Computed values

Q: What does r2SCAN meta-GGA give for a (001)-oriented surface of sodium lithium lutetium oxide (Na3Li3Lu4O9) [P2/m]?
A: The surface energy is 0.59 J/m2.

Q: What does r2SCAN meta-GGA give for K2Zn3SnP4 [Cm]?
A: The lattice thermal conductivity in its best direction at 300 K by the Boltzmann equation in r2SCAN is 3.10 W/(m K).

Q: What does r2SCAN meta-GGA give for BeZnSnGeAs4(121) surface [I-4]?
A: The surface energy is 0.87 J/m2.

Q: What does r2SCAN meta-GGA give for titanium molybdenum carbide (Ti2MoC2) [C2/m]?
A: The shear modulus is 99 GPa and the Young's modulus is 254 GPa.

Q: What does r2SCAN meta-GGA give for SrAcGaTiO6(111) surface [P2_1/m] (another cut)?
A: The surface energy is 1.46 J/m2.

Q: What does r2SCAN meta-GGA give for hafnium tantalum carbide (Hf3Ta7C6) [Pm]?
A: The formation energy is -0.79 eV/atom.

Q: What does MPB, on r2SCAN with the gap of G₀W₀@r2SCAN give for lithium yttrium titanium oxide (LiYTi2O6) [Pmc2_1] (gap: G0W0)?
A: The shortest wavelength at which a waveguide's dispersion is anomalous is 600 nm.

Task: estimate the r2SCAN meta-GGA result for copper tantalum niobium oxide (Cu2Ta3NbO11) [Cc].
Answer: formation energy -2.56 eV/atom

Q: What does HSE06 hybrid DFT give for Be2GeN2 [Cmc2_1] (temperature: 300)?
A: The lattice thermal conductivity in its best direction at 300 K by the Boltzmann equation in HSE06 is 84.43 W/(m K), the mean lattice thermal conductivity with one isotope of each element at 300 K by the Boltzmann equation in HSE06 is 63.08 W/(m K), the share of the heat-carrying phonons' scattering that is by four-phonon collisions at 300 K by the Boltzmann equation in HSE06 is 3.0 %, the free path beyond which half of the heat is carried at 300 K by the Boltzmann equation in HSE06 is 106.2 nm, the lattice thermal conductivity along a at 300 K by the Boltzmann equation in HSE06 is 34.49 W/(m K) and the lattice thermal conductivity along b at 300 K by the Boltzmann equation in HSE06 is 52.91 W/(m K).

Task: estimate the r2SCAN+rVV10 result for SiC9 [Pnnm].
Answer: least plasma energy over polarisations 1.31 eV, ratio of the second-greatest to the greatest of the three principal plasma energies 0.83, share of sunlight that a flat surface absorbs 62 %, transmittance of daylight through a film 10 nm thick 42 %, plasmonic quality −ε1/ε2 at 1064 nm 0.00 and reflectance at 1064 nm 46 %

Task: estimate the r2SCAN meta-GGA result for a (20-23)-oriented surface of zirconium tantalum nitride (ZrTa4N6) [P6_322].
Answer: surface energy 2.48 J/m2

Q: What does r2SCAN meta-GGA give for LiSiAsTe [Pca2_1]?
A: The formation energy is -0.48 eV/atom.

Q: What does Boltzmann equation in r2SCAN give for B1 YN?
A: The share of the lattice thermal conductivity that is tunnelling between modes at 300 K by the Boltzmann equation in r2SCAN is 0.74 %, the ratio of the best direction's lattice thermal conductivity to the worst's at 300 K by the Boltzmann equation in r2SCAN is 1.00, the lattice thermal conductivity in its worst direction at 300 K by the Boltzmann equation in r2SCAN is 21.22 W/(m K), the mean width of the phonons, as a share of their frequency, at 300 K by the Boltzmann equation in r2SCAN is 1.77 % and the mean lattice thermal conductivity in r2SCAN at 300 K is 21.2 W/(m K).

Task: estimate the Boltzmann equation in r2SCAN result for barium holmium nickel oxide (BaHo2NiO5) [Immm] (temperature: 300) (remark: without scattering by spins).
Answer: mean lattice thermal conductivity in r2SCAN at 300 K 3.63 W/(m K) and lattice thermal conductivity in its worst direction at 300 K by the Boltzmann equation in r2SCAN 2.88 W/(m K)

Q: What does r2SCAN+U+rVV10 give for TiV2O7 [R-3]?
A: The net magnetic moment is 0.00 μB/atom.

Task: estimate the HSE06 hybrid DFT result for CsCuHg5As4Te4Se8 [I-4].
Answer: calculated least direct gap 1.77 eV and calculated band gap with spin-orbit coupling 1.74 eV